Computed values

According to HSEsol, InGaAsSb in P3m1 (+3% shear strain between [0001] and [1-100]) has a theoretical band gap of 0.34 eV.